PBEsol on HSE06 geometries predicts that the point defect Co_La in A-La₂O₃ (charge -2, spin 1, about C1 symmetry, nucleus: Co with 3 O at 1.91 to 2.29 Å and 2 La at 3.08 to 3.10 Å, part of the defect and with the most spin) (remark: not checked against measurements) has a quadrupole coupling eQVzz/h of ⁵⁹Co of 69.7 MHz. DD-PBE0 on HSE06 geometries predicts that the point defect Co_Ti in rutile (TiO₂) (charge -1, spin 2, about D2h symmetry, nucleus: Co with 6 O at 1.97 to 2.01 Å, part of the defect and with the most spin) (remark: not checked against measurements; the ground state is unsure) has a quadrupole coupling eQVzz/h of ⁵⁹Co of 207 MHz. r²SCAN on HSE06 geometries predicts that the point defect Co_Ti in tetragonal SrTiO₃ (I4/mcm, #140) (charge +1, spin 1, about C1 symmetry, nucleus: Co with 6 O at 1.75 to 1.99 Å, part of the defect and with the most spin) (remark: not checked against measurements; a lower, rearranged state exists; some of the distortion may be the host's own) has a quadrupole coupling eQVzz/h of ⁵⁹Co of 57.7 MHz. r²SCAN on HSE06 geometries gives Co on Si's site in zinc-blende SiGe (F-43m) (an ordered alloy, charge -2, spin 3/2, about Td symmetry, nucleus: Co with 4 Ge at 2.36 Å, part of the defect and with the most spin) (remark: not checked against measurements) a quadrupole coupling eQVzz/h of ⁵⁹Co of 0.00 MHz. r²SCAN on HSE06 geometries gives the point defect Co_B in c-BN (charge -1, spin 3/2, about Td symmetry, nucleus: Co with 4 N at 1.82 Å, part of the defect and with the most spin) (remark: not checked against measurements) a quadrupole coupling eQVzz/h of ⁵⁹Co of 0.00 MHz. PBEsol on HSE06 geometries gives the point defect Co_Ge in Ge (at the measured lattice, charge -1, spin 1, about C3v symmetry, nucleus: Co with 4 Ge at 2.36 to 2.39 Å, part of the defect and with the most spin) (remark: not checked against measurements; a mean over unlike nuclei or directions; sensitive to the k-mesh; rough, as it's sensitive to the k-mesh) a quadrupole coupling eQVzz/h of ⁵⁹Co of 31.3 MHz.